| formula | theory | interfacial separation [angstrom] |
|---|---|---|
| corundum-type Ga2O3(01−12) covered by Ni(001) | r2SCAN+rVV10 | 1.68 |
| Si2N2O(010) covered by CuPd(110) | r2SCAN+rVV10 | 1.71 |
| BeAl2O4(100) covered by Ag(001) | r2SCAN+rVV10 | 2.02 |
| AlN(11−20) covered by TiAl(101) | r2SCAN+rVV10 | 2.16 |
| W2C(101) covered by Ru(0001) | r2SCAN+rVV10 | 1.86 |
| Sb(0001) on In2O3(0001) (corundum structure) | r2SCAN+rVV10 | 2.66 |
| TiN(001) on YTaO4(−111) (M′-fergusonite structure) | r2SCAN+rVV10 | 1.92 |
| 4H-type SiC(11−20) covered by Ir(111) | r2SCAN+rVV10 | 2.00 |
| Al(111) on AlF3(11−20) (rhombohedral trifluoride structure) | r2SCAN+rVV10 | 2.71 |
| Sc2O3(110) covered by Au(111) | r2SCAN+rVV10 | 2.24 |
| LaGaO3(100) covered by Co(0001) | r2SCAN+rVV10 | 1.30 |
| Pt(111) on ZrO2(001) (baddeleyite structure) | r2SCAN+rVV10 | 1.71 |